DFT results

compound; space group; theory; formation enthalpy [eV/atom]
Pd2S; Cmcm; r²SCAN; -0.2
Hg₂Mg₃Se₅; Cmc2₁, no. 36; r2SCAN+rVV10; -1.0
Au₃Sb₄Y₃; I4̄3d, no. 220; r2SCAN+rVV10; -0.9
OSn₃Zr₅; P6₃/mcm, no. 193; r²SCAN; -1.1
Ca₂PdZn; R3m, no. 160; r2SCAN+rVV10; -0.4
Ge₂Zr₅; C2/c, no. 15; r²SCAN; -0.6
O₄PtV; Cmmm, no. 65; r²SCAN; -1.6
Ge₃LaPt₂; I4/mmm, no. 139; r²SCAN; -0.8
BiInSe3; R3m; rev-vdW-DF2; -0.4
CuRuO4; Pnc2; r2SCAN+rVV10; -0.9
Ge₁₀Rh₄Tm₅; P4/mbm, no. 127; r²SCAN; -0.8
CaLa7Ta8O8N16; P1; HSE06; -2.0
strontium pyrotantalate; Cmcm, no. 63; r²SCAN; -3.3
In₂Pt₂Zn; P3̄m1, no. 164; r²SCAN; -0.6
AlCaMg; Imma, no. 74; r2SCAN+rVV10; -0.2
LiTl3O2; C2/m; r²SCAN; -1.0